Simulation summary

We ran r²SCAN on HfSn6S8 [Fm-3m] and found that its bulk modulus is 52 GPa.